First-principles data

According to r2SCAN+rVV10, chalcopyrite CdSnP<sub>2</sub> [I-42d, No. 122] has a ΔE<sub>f</sub> of -0.2 eV per atom. Experimentally, it has a formation enthalpy of -89.8 kJ/mol. At the r2SCAN+rVV10 level, Cs2PtSe12 [P213] shows a ΔE<sub>f</sub> of -0.4 eV per atom. According to DFT (r2SCAN), MoRuIrB<sub>6</sub> [Ama2, No. 40] has a ΔE<sub>f</sub> of -0.3 eV per atom. At the r2SCAN+U level, NbMoO<sub>4</sub> [P-42<sub>1</sub>m, No. 113] shows a ΔE<sub>f</sub> of -2.6 eV per atom. At the DFT (r2SCAN) level, CuScS<sub>2</sub> [P6<sub>3</sub>mc, No. 186] shows a ΔE<sub>f</sub> of -1.5 eV per atom. According to r2SCANh, NaF [P6<sub>3</sub>/mmc, No. 194] has a ΔE<sub>f</sub> of -2.9 eV per atom. In experiments on NaF (rock salt, Fm-3m), the formation enthalpy is -136 kcal/mol. At the r2SCAN+rVV10 level, MgAl2SnSb4 [I-4] shows a ΔE<sub>f</sub> of -0.2 eV per atom. At the DFT (r2SCAN) level, Ba<sub>3</sub>Sn<sub>3</sub>Si<sub>2</sub>O<sub>13</sub> [P-62m, No. 189] shows a ΔE<sub>f</sub> of -2.6 eV per atom. According to DFT (r2SCAN), fcc Ga has a ΔE<sub>f</sub> of 0.1 eV per atom. According to hybrid DFT (HSE06), ordered Zr<sub>0.5</sub>Ti<sub>0.5</sub>RuRhAl [I-42d, No. 122] has a ΔE<sub>f</sub> of -1.2 eV per atom. At the r2SCAN+rVV10 level, Ba<sub>3</sub>Si<sub>4</sub>C<sub>2</sub> [I4/mcm, No. 140] shows a ΔE<sub>f</sub> of -0.3 eV per atom. At the r2SCAN+rVV10 level, Cs<sub>2</sub>(NO<sub>3</sub>)(N<sub>3</sub>) [P2<sub>1</sub>, No. 4] shows a ΔE<sub>f</sub> of -0.7 eV per atom.